(100) tetragonal AgCu<sub>2</sub>TaSe<sub>4</sub> surface (P-42m), terminated by a half layer of Cu, with 2 Se beneath, from the bulk band edges by r²SCAN+rVV10 → ionization potential 4.72 eV
Ba2SrO3 (Fddd), (102) surface, ending in BaSrO2 over Ba2O2, from the bulk band edges by r2SCAN meta-GGA → ionization potential 3.30 eV